Calculated properties

| Formula | Symmetry | Functional | Remark | Mixing energy relative to CaMgS2 and CaMgSe2 in the Cmcm structure [meV atom⁻¹] |
|---|---|---|---|---|
| ordered CaMgSe1.5S0.5 | Amm2, no. 38 | DFT-HSE06 | doubtful: the cell and its end members may not have kept one structure | 5.422 |
| CaMgSeS | Amm2, no. 38 | DFT-r2SCAN | doubtful: the cell and its end members may not have kept one structure | 17.35 |
| ordered CaMgSe0.5S1.5 | Amm2, no. 38 | DFT-HSE06 | doubtful: the cell and its end members may not have kept one structure | 9.605 |